DFT results

Calculations on FeBiO (iron bismuth oxide) (R3̄m, #166) with r2SCAN meta-GGA yield an atomic volume of 17.9 Å³ per atom.

With GGA-PBEsol, we obtain for Cd3In (Pm-3m) (+1.6% biaxial strain in the (001) plane) an atomic volume of 22.4 Å³ per atom.

Calculations on gamma-indium monoselenide (-1.2% biaxial strain in the (10-10) plane) with MACE-MPA-0+D3(BJ) (machine-learned potential) yield an atomic volume of 29.7 Å³ per atom.

Calculations on Ge₂ZrF₈ (C2/m, #12) (-0.5% uniaxial strain along [010]) with rev-vdW-DF2 yield an atomic volume of 15.7 Å³ per atom.